the reaction Ti(CH3C(CH2)CH3)Cl3* → TiCl3* + CH3C(CH2)CH3* on Al-terminated γ-TiAl(110); rev-vdW-DF2; stretched Ti-C bond length in the TS geometry (bond breaking): 2.42 Å; imaginary frequency of the transition state (magnitude, rigid slab): 39 1/cm; Bader charge on the adsorbate in the transition state (net): -1.67 e; change in forward activation energy on including zero-point energy: -0.02 eV
Ti(CH3)I3* → TiI3* + CH3* on Al-terminated Al3Ti(110); rev-vdW-DF2; stretched Ti-C bond length in the TS geometry (bond breaking): 3.88 Å; imaginary frequency of the transition state (magnitude, rigid slab): 10 1/cm; Bader charge on the adsorbate in the transition state (net): -1.52 e; change in forward activation energy on including zero-point energy: -0.04 eV
elementary step Ti(CH$_{3}$)Cl* + * → TiCl* + CH$_{3}$* on Si-terminated TiSi$_{2}$(111) in the C54 phase; rev-vdW-DF2; stretched Ti-C bond length in the TS geometry (bond breaking): 2.80 Å; imaginary frequency of the transition state (magnitude, rigid slab): 24 1/cm; Bader charge on the adsorbate in the transition state (net): 0.07 e; change in forward activation energy on including zero-point energy: -0.01 eV
breakdown of Ti(CH$_{3}$)(NH)Cl$_{3}$ already adsorbed on N/Ti-terminated TiN(100) into Ti(NH)Cl$_{3}$* and CH$_{3}$*; rev-vdW-DF2; stretched Ti-C bond length in the TS geometry (bond breaking): 3.70 Å; imaginary frequency of the transition state (magnitude, rigid slab): 135 1/cm; Bader charge on the adsorbate in the transition state (net): -1.37 e; change in forward activation energy on including zero-point energy: 0.00 eV